DFT results

According to PBE, the (11$\bar{2}$0) Ga$_2$AuBi$_3$ surface (space group P6/mmm) (slab thickness = 10.9 Å) has a WF of 4.13 eV.

According to PBE+D3(BJ), a nanosheet of W$_2$MoS$_6$ (space group Cm) (1L nanosheet) has a cleavage energy E$_{cl}$ of 0.54 J/m^2.